Within r2SCAN-D4/SMD//B3LYP-D4, Si–Si bond breaking by HF attack on Si(SiH3)2F-SiH3 in water (cluster model for Si) (3 added explicit waters, c(etchant) = 1 mol/L, along the associative path) (remark: this method missed its lab check; in ωB97M-V/SMD it lies below a neighboring minimum, so is no barrier from that side) is found to have a Gibbs energy of activation for TS1 measured from the separated reactants (Si-F formation and H transfer, 25 °C) of 27.5 kJ mol⁻¹. the aqueous reaction between NH3 and SiF3-F that breaks the Si–F bond (3 added explicit waters, c(etchant) = 1 mol/L, along the associative path) was studied in ωB97M-V/C-PCM//B3LYP-D4 (remark: this method missed its lab check; no saddle was found, so a constrained structure stands in for it; in ωB97M-V/SMD it lies below a neighboring minimum, so is no barrier from that side), where its ΔG_TS1 vs. isolated reactants (Si–O bond making plus 2 H transfers, T = 25 °C) equals 34.1 kJ mol⁻¹. aqueous Si-F bond hydrolysis in the halogen-etched Si model cluster Si(SiH3)3-F (in neat water with 3 additional explicit waters, associative route) was studied in LC-ωPBE-D3(BJ)/SMD//B3LYP-D4 (remark: this method missed its lab check; in ωB97M-V/SMD it lies below a neighboring minimum, so is no barrier from that side), where its ΔG_TS1 vs. isolated reactants (Si–O bond making plus 2 H transfers, T = 25 °C) equals 68.3 kJ mol⁻¹. Within ωB97M-V/C-PCM//B3LYP-D4, the aqueous oxidation of the Si-Si bond of SiH2(OH)-Si(SiH3)3 (a cluster model of silicon) by peracetic acid (3 further explicit waters, etchant at 1 mol/L, multistep oxidation) (remark: this method missed its lab check; in ωB97M-V/SMD it lies below a neighboring minimum, so is no barrier from that side) is found to have a Gibbs energy of activation for TS1 measured from the separated reactants (Si-O formation and H transfer, 25 °C) of 73.2 kJ mol⁻¹. Si-Si bond cleavage by aqueous OH⁻ in the Si(OSiH3)(SiH3)2-SiH3 cluster model of silicon beneath its native oxide (3 added explicit waters, c(etchant) = 1 mol/L, along the associative path) was studied in PBE0-D3(BJ)/SMD//B3LYP-D4 (remark: this method missed its lab check; in ωB97M-V/SMD it lies below a neighboring minimum, so is no barrier from that side), where its Gibbs energy of activation for TS1 measured from the separated reactants (Si-O formation and H transfer, 25 °C) equals 36.2 kJ mol⁻¹ and its free energy of the H-transfer transition state TS3 relative to the isolated reactants at 25 °C equals 12.9 kJ mol⁻¹. Within ωB97M-V/C-PCM//B3LYP-D4, Ge–Si oxidation by H2O2(aq) in SiGe modeled as the GeH(SiH3)F-SiH3 cluster (3 additional explicit water molecules, 1 M etchant, stepwise oxidation) (remark: this method missed its lab check; in ωB97M-V/SMD it lies below a neighboring minimum, so is no barrier from that side) is found to have a ΔG_TS1 vs. isolated reactants (Si–O bond making plus 2 H transfers, T = 25 °C) of 80.8 kJ mol⁻¹. H2SO4 attack on an Al(OH)2(H2O)-OAl(OH)2(H2O) cluster representing Al2O3 with Al–O bond rupture in aqueous medium (3 additional explicit water molecules, 1 M preassociated etchant, incoming ligand binds to the metal first) was studied in r2SCAN-D4/SMD//B3LYP-D4 (remark: this method missed its lab check; in ωB97M-V/SMD it lies below a neighboring minimum, so is no barrier from that side; includes the metal's uptake of water; the metal may hold too few waters; forms with a further bridge, which can be much lower, were left out), where its Gibbs energy of activation Δ‡G for TS1 measured from the isolated reactants (formation of the Al-O bond, 25 °C) equals -46.9 kJ mol⁻¹. low-k OSG hydrolysis in water with H3PO4 assisting (cluster Si(CH3)2(OH)-OSi(OH)3, Si-O bond broken) (3 added explicit waters, c(etchant) = 1 mol/L, along the associative path) was studied in PBE0-D3(BJ)/SMD//B3LYP-D4 (remark: this method missed its lab check; in ωB97M-V/SMD it lies below a neighboring minimum, so is no barrier from that side), where its Gibbs energy of activation for TS1 measured from the separated reactants (Si-O formation and H transfer, 25 °C) equals 94.8 kJ mol⁻¹ and its Gibbs free energy of TS2 (Si–O bond cleavage with H transfer) relative to the separated reactants at 25 °C equals 103.4 kJ mol⁻¹. Within r2SCAN-D4/SMD//B3LYP-D4, Ge(GeH3)F2-H oxidation at the Ge-H bond (Ge cluster model, oxidant: HO2⁻, solvent: water) (3 additional explicit water molecules, 1 M etchant, stepwise oxidation) (remark: this method missed its lab check; no saddle was found, so a constrained structure stands in for it) is found to have a Gibbs energy of activation Δ‡G for TS1 measured from the isolated reactants (formation of the Ge-O bond, 25 °C) of 19.4 kJ mol⁻¹. the aqueous oxidation of the Si-Si bond of Si(SiH3)F2-SiH3 (a cluster model of silicon) by H2O2 with H3O⁺ (stepwise oxidation by 1 molar preassociated etchant with 3 added explicit waters) was studied in r2SCAN-D4/SMD//B3LYP-D4 (remark: this method missed its lab check; in ωB97M-V/SMD it lies below a neighboring minimum, so is no barrier from that side), where its Gibbs energy of activation for TS1 measured from the separated reactants (Si-O formation and H transfer, 25 °C) equals 35.5 kJ mol⁻¹. Within r2SCAN-D4/SMD//B3LYP-D4, the aqueous cleavage of the Sn-O bond of Sn(OH)2F-OSn(OH)3 (a cluster model of SnO2) by HF with H3O⁺ (3 further explicit waters, etchant at 1 mol/L, its parts already together, a path on which the metal first binds the new group) (remark: this method missed its lab check; the vibrations don't confirm a saddle; includes the metal's uptake of water; the metal may hold too few waters; forms with a further bridge, which can be much lower, were left out) is found to have a ΔG_TS1 vs. isolated reactants (Sn–F bond making plus 2 H transfers, T = 25 °C) of -89.8 kJ mol⁻¹. the aqueous oxidation of the Ge-Si bond of Ge(OH)2F-SiH3 (a cluster model of SiGe) by peracetic acid (3 further explicit waters, etchant at 1 mol/L, multistep oxidation) was studied in PBE0-D3(BJ)/SMD//B3LYP-D4 (remark: this method missed its lab check; in ωB97M-V/SMD it lies below a neighboring minimum, so is no barrier from that side), where its Gibbs energy of activation for TS1 measured from the separated reactants (Ge-O formation and H transfer, 25 °C) equals 34.0 kJ mol⁻¹. the aqueous cleavage of the Si-Ge bond of SiHF2-GeH3 (a cluster model of SiGe) by F⁻ (3 further explicit waters, etchant at 1 mol/L, associative path) was studied in PBE0-D3(BJ)/SMD//B3LYP-D4 (remark: this method missed its lab check; no saddle was found, so a constrained structure stands in for it; in ωB97M-V/SMD it lies below a neighboring minimum, so is no barrier from that side), where its Gibbs energy of activation Δ‡G for TS1 measured from the isolated reactants (formation of the Si-F bond, 25 °C) equals 28.9 kJ mol⁻¹. Within LC-ωPBE-D3(BJ)/SMD//B3LYP-D4, the aqueous oxidation of the Si-Sn bond of Si(OH)3-SnH3 (a cluster model of SiGeSn) by H2O2 (3 further explicit waters, etchant at 1 mol/L, multistep oxidation) (remark: this method missed its lab check; the vibrations don't confirm a saddle) is found to have a Gibbs energy of activation Δ‡G for TS1 measured from the isolated reactants (formation of the Si-O bond, 25 °C) of 60.7 kJ mol⁻¹. the aqueous cleavage of the Si-O bond of Si(CH(CH3)2)(OH)2-OSiH3 (a cluster model of a low-k film or a silane's monolayer) by acid hydrolysis with H3O⁺ (3 further explicit waters, etchant at 1 mol/L, associative path) was studied in r2SCAN-D4/SMD//B3LYP-D4 (remark: this method missed its lab check; in ωB97M-V/SMD it lies below a neighboring minimum, so is no barrier from that side; probably too high, as the hydronium must stay beside the bond), where its ΔG_TS1 vs. isolated reactants (Si–O bond making plus 2 H transfers, T = 25 °C) equals 90.3 kJ mol⁻¹ and its Gibbs free energy of TS2 (Si–O bond cleavage with H transfer) relative to the separated reactants at 25 °C equals 87.0 kJ mol⁻¹. Si-H bond oxidation by aqueous HO2⁻ (SiGe cluster model Si(GeH3)F2-H) (3 additional explicit water molecules, 1 M etchant, stepwise oxidation) was studied in LC-ωPBE-D3(BJ)/SMD//B3LYP-D4 (remark: this method missed its lab check; no saddle was found, so a constrained structure stands in for it), where its Gibbs energy of activation Δ‡G for TS1 measured from the isolated reactants (formation of the Si-O bond, 25 °C) equals 28.2 kJ mol⁻¹. Within ωB97M-V/SMD//B3LYP-D4, the aqueous cleavage of the Si-O bond of Si(CH3)3-OSiH3 (a cluster model of a low-k organosilicate) by H2O2 (keeping its O-O bond) (3 further explicit waters, etchant at 1 mol/L, associative path) (remark: this method missed its lab check; in ωB97M-V/SMD it lies below a neighboring minimum, so is no barrier from that side) is found to have a ΔG_TS1 vs. isolated reactants (Si–O bond making plus 2 H transfers, T = 25 °C) of 135.8 kJ mol⁻¹ and a G_rel of the second TS (Si–O bond rupture with 2 H transfers, 25 °C, isolated reactants = 0) of 133.7 kJ mol⁻¹. the aqueous cleavage of the Si-O bond of SiH2(OSiH3)-OSiH3 (a cluster model of hydrogen silsesquioxane) by F⁻ (3 further explicit waters, etchant at 1 mol/L, associative path) was studied in ωB97M-V/C-PCM//B3LYP-D4 (remark: this method missed its lab check; no saddle was found, so a constrained structure stands in for it), where its Gibbs energy of activation Δ‡G for TS1 measured from the isolated reactants (formation of the Si-F bond, 25 °C) equals 118.5 kJ mol⁻¹ and its G(TS2) − G(separated reactants) for the Si–O bond-breaking step at 25 °C equals 68.1 kJ mol⁻¹. aqueous-phase Si–O bond cleavage by H2O, aided by H3PO4, in the SiO_xN_y model cluster SiF3-OSi(NH2)3 (3 added explicit waters, c(etchant) = 1 mol/L, along the associative path) was studied in r2SCAN-D4/SMD//B3LYP-D4 (remark: this method missed its lab check; no saddle was found, so a constrained structure stands in for it), where its Gibbs energy of activation Δ‡G for TS1 measured from the isolated reactants (formation of the Si-O bond, 25 °C) equals 0.3 kJ mol⁻¹. Within ωB97M-V/SMD//B3LYP-D4, aqueous-phase scission of the niobium–oxygen bond in NbO(OH)2-ONbO(OH)2 (a molecular model for Nb2O5) by the HF2⁻ ion (3 additional explicit water molecules, 1 M etchant, pathway in which the metal first binds the incoming group) (remark: this method missed its lab check; in ωB97M-V/SMD it lies below a neighboring minimum, so is no barrier from that side; includes the metal's uptake of water; the metal may hold too few waters; forms with a further bridge, which can be much lower, were left out) is found to have a Gibbs energy of activation for TS1 measured from the separated reactants (Nb-F formation and H transfer, 25 °C) of -12.8 kJ mol⁻¹. the aqueous cleavage of the Si-N bond of SiF3-N(SiH3)2 (a cluster model of silicon nitride) by water (helped by NH3) (3 further explicit waters, etchant at 1 mol/L, associative path) was studied in PBE0-D3(BJ)/SMD//B3LYP-D4 (remark: this method missed its lab check; no saddle was found, so a constrained structure stands in for it), where its Gibbs energy of activation Δ‡G for TS1 measured from the isolated reactants (formation of the Si-O bond, 25 °C) equals 36.9 kJ mol⁻¹. F⁻-induced scission of the Si-Cl bond of the halogen-etched Si model cluster Si(SiH3)3-Cl in water (3 added explicit waters, c(etchant) = 1 mol/L, along the associative path) was studied in LC-ωPBE-D3(BJ)/SMD//B3LYP-D4 (remark: this method missed its lab check; no saddle was found, so a constrained structure stands in for it; in ωB97M-V/SMD it lies below a neighboring minimum, so is no barrier from that side), where its Gibbs energy of activation Δ‡G for TS1 measured from the isolated reactants (formation of the Si-F bond, 25 °C) equals 33.5 kJ mol⁻¹. Si–H bond cleavage by H2O in the Si(GeH3)3–H cluster model of SiGe in aqueous solution (in neat water with 3 additional explicit waters, associative route) was studied in PBE0-D3(BJ)/SMD//B3LYP-D4 (remark: this method missed its lab check; in ωB97M-V/SMD it lies below a neighboring minimum, so is no barrier from that side), where its ΔG_TS1 vs. isolated reactants (Si–O bond making plus 2 H transfers, T = 25 °C) equals 109.0 kJ mol⁻¹. Within LC-ωPBE-D3(BJ)/SMD//B3LYP-D4, Ge–O bond cleavage in Ge(OH)3-OGeH3 (a cluster model of GeO2) by H2O2 in aqueous solution with the reagent's O–O bond left intact (3 added explicit waters, c(etchant) = 1 mol/L, along the associative path) (remark: this method missed its lab check; the vibrations don't confirm a saddle) is found to have a Gibbs energy of activation Δ‡G for TS1 measured from the isolated reactants (formation of the Ge-O bond, 25 °C) of 53.9 kJ mol⁻¹.